First-principles data

formula & space group & case & method & remark & result \\
\hline
MgZnO2 (Pmc21) with Ce on 3.12% of the Zn sites (6.6×10²⁰ cm⁻³) & - & ordered alloy, periodic array of neutral dopants, at the undoped r2SCAN lattice, no spin-orbit coupling & LAK on r2SCAN geometries & not checked against measurements & rigid-band Fermi level above the CBM of the pristine host at the same electron density 0.740 eV; electronic density of states at E_F from the undoped band structure, rigidly filled with the same number of conduction electrons 1.6e+21 per eV per cm³ \\
anatase-phase TiO2 with tungsten substituting for 2 of the titanium atoms and 1 titanium vacancy in 16 formula units & - & most stable configuration found, fully relaxed cell, C2 symmetry, ideal anatase axes with a ≤ b & LDA & the same calculation in PBEsol on the r2SCAN+rVV10 structure missed its lab check & high-frequency dielectric constant along a 6.59; high-frequency dielectric constant along b 6.59; high-frequency relative permittivity parallel to the c axis 5.95 \\
clean m-HfO2(001) & - & C atom (bonded to H, 2 C and Co; one of 5 alike) of intact adsorbed CoCp(CO)2, adsorbate coverage of 0.95 per nm² & HSE06 ΔSCF on r2SCAN+rVV10 geometries & its lab check passed, but had no case like this; the surface is metastable, as it has a lower form; a bond of the surface opens; less sure, as electrons probably drifted into a level that the hole pulls down & C 1s BE (vs. E_vac of the adsorbate-free surface, one-point calibration to experiment) 290.02 eV \\
ordered Hf0.5Zr0.5O2 & Pc & hafnium-site tungsten paired with zirconium-site aluminum, polar orthorhombic phase, Hf and Zr in alternate (001) planes, charge 0, spin 1/2, about C1 symmetry, nucleus: Al with 5 O at 1.81 to 2.06 Å, part of the defect, 3.86 Å from the atom with the most spin & DD-PBE0 on HSE06 geometries & - & ²⁷Al quadrupolar coupling constant 6.90 MHz; net spin within the atom's Voronoi cell 0.000 electrons \\
β-gallium oxide & C2/m & gallium-site bismuth, charge +1, spin 1/2, on the Ga site with 6 O at a mean 2.00 Å, about Cs symmetry, nucleus: Ga with 4 O at 1.81 to 1.85 Å, 3.44 Å from the atom with the most spin, mean of 2 alike & DD-PBE0 on HSE06 geometries & the isotropic part lacks core polarization & A_iso(⁶⁹Ga) 13.1 MHz; dipolar hyperfine coupling T(⁶⁹Ga) (A∥ = A_iso + 2T) 2.02 MHz \\
bare TiN(100) & - & ordered monolayer of the alkyne C8H6 (R-C≡CH → RCC* + ½ H2, R = phenyl), 4.48 molecules per nm², 2 per cell & rev-vdW-DF2 & - & average number of bonds between adsorbate and surface, N_b 1 per molecule; average C–Ti bond length (molecule–surface) 2.07 Å \\
Ru(0001), with a quarter layer of O in hcp hollows (2×2) & - & C atom (bonded to 3 H and C; 2.6 Å above the adsorbate-free surface's top heavy atom; one of 2 alike) of intact adsorbed SiH2(NEt2)2, coverage 0.57 per nm² & r2SCAN ΔSCF on r2SCAN+rVV10 geometries & not checked against measurements; partly dissociated, with a bond stretched by over 18%; at best metastable, as a reacted form is lower; a bond of the surface opens & core-level C 1s binding-energy shift (relative to C bonded to 3 H and C in gaseous SiH2(NEt2)2, after adding the adsorbate-free surface's work function) -0.54 eV; initial-state part of the C 1s shift (relative to C bonded to 3 H and C in gaseous SiH2(NEt2)2, after adding the adsorbate-free surface's work function) 1.12 eV; final-state (screening) part of the C 1s shift (relative to C bonded to 3 H and C in gaseous SiH2(NEt2)2, after adding the adsorbate-free surface's work function) -1.66 eV \\
silicon carbide & P6_3mc & substitutional Mg on the Si site at the C core of the basal 30° Shockley partial dislocation, 4H polytype, Burgers vector 1/3⟨1-100⟩, line along ⟨11-20⟩, glide plane (0001), core structure: glide set, with its core atoms paired along the line, one defect per 12.3 Å of line & HSE06 on r2SCAN geometries & not checked against measurements & (-1/-2) transition level above the bulk valence band maximum for the defect in bulk material 1.15 eV \\
formation of cyclo[C(CH3)CH2CH2CH2CH]* and H* from cyclo[C(CH3)CH2CH2CH2CH2]* on the Ir(100) facet & - & - & rev-vdW-DF2 & - & C–H distance in the transition state, breaking bond 1.46 Å; magnitude of the TS imaginary frequency with the slab atoms held fixed 794 cm^-1; net Bader charge of the adsorbate at the transition state 0.02 e; zero-point vibrational energy correction to the forward reaction barrier -0.09 eV \\
(11-21) silicon nitride surface & P6_3/m & β-Si3N4-type structure, 13.8 Å slab, relaxed in the 1×1 cell, a corrugated cut whose sides interlock by 0.52 Å, with Si outermost on both sides, for the outermost N atom & r²SCAN & a lower structure may be missing; may depend on the slab's thickness & outward displacement from the ideal bulk position 0.21 Å; in-plane displacement from the bulk position 0.15 Å; Bader effective charge Q -2.28 e; nearest N–Si separation 1.681 Å \\
amorphous SiO2 (4.1 F nm⁻²) & - & etch step (*O)SiF3 + H(g) → *O• + SiHF3(g) (H• breaking the last Si-O back bond, from the Si side; once the site has reacted with 2 HF), Si site, starting bonds (Å): F 1.56, F 1.57, F 1.57, O 1.60, cell 1.45 nm² & r2SCAN+rVV10 & not checked against measurements; one patch of a glass that a learned potential made; one site of one small amorphous model; other bonds change too; the surface is metastable, as it has a lower form & reaction energy from the separated reactants to the separated products 2.22 eV; reaction energy from the separated reactants to the adsorbed products, before desorption 1.66 eV; energy of the desorbed gaseous product relative to its adsorbed state 0.55 eV \\
wurtzite gallium nitride & P6_3mc & gallium-site zinc paired with gallium-site germanium, most favourable atomic arrangement for each defect charge & HSE & not checked against measurements & P_min (q = 0), lowest principal value of the elastic dipole tensor P_ij (P > 0 for expansion) 0.2 eV; intermediate eigenvalue of the elastic dipole tensor in charge state 0 (positive for lattice expansion) 0.4 eV; P_1 in the 0 charge state (elastic dipole principal values ordered P_1 ≥ P_2 ≥ P_3, positive for dilatation of the crystal) 0.9 eV \\
surface reaction CH3F_ads → CH3_ads + F_ads on single-crystal Pt(111) & - & - & harmonic transition-state theory on optB88-vdW//rev-vdW-DF2 & the same calculation in rev-vdW-DF2 missed its lab check on barriers & log10 of the forward rate constant in s⁻¹ at 200 °C -5.8; log10 of the forward rate constant in s⁻¹ at 300 °C -2.7; log10 of the forward rate constant in s⁻¹ at 400 °C -0.4; log10(k_rev/s⁻¹) at 300 °C, per site at unit coverages -1.5; log10 of the fraction of gas-phase collisions with the surface that lead to reaction at 300 °C -14.6 \\
a 3-atom Bi cluster on monolayer MoTe2 & - & lowest flat-lying form & r2SCAN+rVV10 & - & shortest Bi-Bi internuclear distance in the cluster 2.87 Å; minimum distance to surface Te atoms 3.53 Å; Q_Bader of the cluster 0.13 e; net Hirshfeld spin moment of the cluster 0.8 μB; cluster adhesion energy referenced to the unrelaxed gas-phase cluster in its supported shape (positive means bound) 0.80 eV \\
monoclinic ZrO2 & P21/c & N on O's site next to Si on Zr's site, charge +2, at a 3-fold site of O, C1 symmetry & HSE06 at r2SCAN's lattice & - & nitrogen–oxygen bond distance in the defect center 1.351 Å; average distance between the defect Si atom and 3 neighboring O atoms 1.714 Å \\
bare rutile-phase TiO2 (110) substrate & - & surface O atom (bonded to H and 2 Ti; level with the adsorbate-free surface's top heavy atom) beside the adsorbed product of the step H2 → H* + H* (H2 dissociates at a bond to H), adsorbate coverage of 0.87 per nm² & HSE06 ΔSCF on r2SCAN+rVV10 geometries & the product may have lower forms & O 1s BE (vs. E_vac of the adsorbate-free surface, one-point calibration to experiment) 537.32 eV; ΔBE(O 1s) vs. the substrate peak 1.17 eV \\
bare MgO(100) surface & - & one impact of a neutral 5 eV H atom, incident along the normal, aimed at a point 0.1 Å from the highest Mg atom, on a line that passes 0.10 Å from Mg at the top and 0.09 Å from O 2.1 Å below the top, slab at 0 K, at the moment of the greatest force on the projectile & r²SCAN & not checked against measurements; one trajectory, not a mean & E_pot relative to the resting slab plus the isolated projectile 4.78 eV \\
(111) surface of germanium with one Br atop every top-layer Ge atom & - & etch step (*Ge)2GeBr2 + Cl(g) → (*Ge)GeBr2Cl + *Ge• (Cl• breaking the Ge-Ge back bond; once the site has reacted with 1 Br2), surface area of 1.25 nm² per cell & rev-vdW-DF2//r2SCAN+rVV10 & not checked against measurements; an adsorbed atom starts beneath the surface; includes the strain of a crowded layer; its electronic state is in doubt; other bonds change too; without the halogen atom's spin-orbit coupling & ΔE_rxn (separated reactants → product) -4.81 eV \\
wurtzite aluminum nitride & - & hydrogen in an interstitial position paired with aluminum-site yttrium, charge +1, Cs symmetry, local vibrational mode: the highest of 4, mainly a stretch of N-H & r²SCAN & - & H→D isotope shift of the defect's harmonic vibrational frequency -904.8 cm^-1; harmonic H/D frequency ratio with the defect's H replaced by D 1.370; isotopic shift in harmonic frequency on replacing ¹⁴N with ¹⁵N at a site 1.02 Å from the defect's H -6.9 cm^-1 \\
TiCpCl3 adsorbed on Al-terminated Al3Ti(110) precovered with 2.9 CH3CH(CH2)CH3 per nm² & - & in-plane cell area 1.4 nm² & rev-vdW-DF2 & this method missed its lab check on clean surfaces; the program warned about an electronic state; the search may have missed a lower arrangement of the layer & chemisorption or physisorption energy (negative if bound) -0.87 eV; ΔE_ads relative to the clean surface (positive = weaker adsorption) 0.05 eV \\
aqueous hydrolysis of the Si-O bond of the silicon cluster model Si(SiH3)3-OH & - & associative pathway in pure water, 3 extra explicit H2O & ωB97M-V/C-PCM//B3LYP-D4 & this method missed its lab check; the change with temperature is unreliable & log10 of the per-bond transition state theory rate in s⁻¹ at 80 °C in pure H2O -4.6; log10 of the per-bond transition state theory rate in s⁻¹ at 160 °C in pure H2O -3.0 \\
low-density amorphous InGaZnO4 (5.53 g/cm³) & - & In atom (bonded to 5 O; 2.97 Å from the defect) at an O vacancy with one H 2.5 Å away (charge -1; as H on metal; the missing O was bonded to 4 In; the metals nearest to the vacant site are In at 1.9 Å, In at 2.0 Å, In at 2.5 Å, In at 2.7 Å and Ga at 3.6 Å) & LAK on r2SCAN geometries & such values missed their lab check, which had only other elements; a learned potential made the glass; metals trap two of the electrons, and in HSE06 such forms are almost never as stable as charge +1; includes a lasting rearrangement of the glass; the sign means little, as η is near 1 & C_Q (e²qQ/h) of ¹¹⁵In -287 MHz \\
the aqueous oxidation of the Si-Si bond of SiH2F-SiH3 (a cluster model of silicon) by H2O2 with HF & - & 3 further explicit waters, etchant at 1 mol/L, its parts already together, one-step oxidation & ωB97M-V/C-PCM//B3LYP-D4 & this method missed its lab check & Gibbs free energy of activation ΔG‡ at 25 °C for the greatest climb from the reactants or any previously reached minimum 84.6 kJ/mol; per-bond log10 TST rate (rate in s⁻¹) for 1 M preassociated etchant at T = 25 °C -2.0 \\
N2 adsorbed on Mo(110) with an Cl precoverage of 8.9 nm⁻² & - & in-plane cell area 1.12 nm² & rev-vdW-DF2 & this method missed its lab check on clean surfaces & chemisorption or physisorption energy (negative if bound) -0.11 eV \\
Pca2_1 HfO2(111) ferroelectric capacitor with Pd(111) electrodes under short-circuit boundary conditions & - & 6 cation planes, fcc Pd clamped to the film's in-plane lattice parameter, abrupt single-domain supercell, polarization measured against cubic fluorite, planes numbered from the interface facing the tail of P & r2SCAN+rVV10 & not checked against measurements & local cation–anion polar displacement normal to the interface at cation plane 1 0.13 Å; local cation–anion polar displacement normal to the interface at cation plane 2 0.16 Å; local cation–anion polar displacement normal to the interface at cation plane 3 0.16 Å; local cation–anion polar displacement normal to the interface at cation plane 4 0.16 Å; local cation–anion polar displacement normal to the interface at cation plane 5 0.16 Å; local cation–anion polar displacement normal to the interface at cation plane 6 0.21 Å \\
diffusion of Sb along the fcc Rh Σ5 (310)[001] symmetric tilt GB & - & - & r²SCAN & this method missed its lab check & vacancy-mediated migration barrier of substitutional Sb on Rh sites along [001], as an Sb–vacancy pair 1.29 eV; vacancy-mediated migration barrier of substitutional Sb on Rh sites along [1-30], as an Sb–vacancy pair 1.33 eV; migration energy of the Sb interstitial or interstitialcy along [1-30] 0.61 eV \\
C_2O≡Si• center near the SiO2/3C-SiC(001) interface & - & 0.8 Å into the 3C-SiC from interface 1, total charge 0, reaction: Si• + HF → Si-F + H & HSE & one path at one site in one model; the released atom ends up bonded, not free; not checked against measurements & activation barrier in the forward direction 1.57 eV \\
bare Si(100) in the buckled-dimer p(2×2) phase & - & reaction ZrCp(NMe2)3 → Zr(C5H5)(NMe2)2* + NMe2* (dissociative adsorption), in-plane supercell area of 1.18 nm² & r2SCAN+rVV10 & its k-points omit Γ, so the gap may be too wide & vacuum-aligned highest occupied eigenvalue of the initial slab -5.35 eV; vacuum-aligned lowest empty level of the slab before the surface reaction -4.90 eV \\
gaseous Si(GeH3)(NMe2)2 & - & name: bis(dimethylamido)(germyl)silicon & ωB97M-V//ωB97X-D3(BJ) & not checked against measurements & adiabatic ionization energy (AIE) 5.22 eV \\
CdS & F-43m & in tension along [111], other stresses relaxed & r²SCAN & - & true tensile stress σ at ε = 15% 10.4 GPa; true tensile stress σ at ε = 16.7% 10.7 GPa; true tensile stress σ at ε = 17.5% 10.6 GPa; true tensile stress σ at ε = 18.1% 10.5 GPa; true tensile stress σ at ε = 18.8% 10.2 GPa; true tensile stress σ at ε = 20% 9.00 GPa \\
interstitial O near the HfO2/Ge(001) interface & - & 0.5 Å into the Ge from interface 1, the upper (001) face of Ge against HfO2, bonded to 2 Ge at charge +2, bonded to 1 Ge + 1 Hf at charge -2, Fermi level at the VBM of Ge, against O2 molecules & HISS & one site in one model; the defect moves or rebonds away from this site; its depth differs with its charge; not checked against measurements & ΔH_f (q = -1) -1.31 eV; ΔH_f (q = -2) -0.83 eV \\
the reaction IrF2* + H* → IrF* + HF* on Si-terminated IrSi(011) (axes b < a < c) precovered with 10.2 F per nm² & - & 1.57 nm² cell & rev-vdW-DF2 & the layer has a lower arrangement that the search missed; the surface itself rearranges; the search may have missed a lower arrangement of the layer; may include a further rebuilding of the surface & Ir–F distance in the transition state, breaking bond 2.05 Å; F–H distance in the transition state, forming bond 1.46 Å; magnitude of the TS imaginary frequency with the slab atoms held fixed 275 cm^-1; net Bader charge of the adsorbate at the transition state -0.82 e; zero-point vibrational energy correction to the forward reaction barrier -0.06 eV \\